DFT results

Formula  System  Method  Interatomic distance between the newly bonded Ge and H atoms in the product [angstrom]
H-terminated Ge(111) (one H per surface Ge atom)  etch step (*Ge)SiBr3 + HF(g) → *GeH + SiBr3F(g) (HF breaking the last Si-Ge back bond), 1.25 nm² slab model  r2SCAN+rVV10  1.54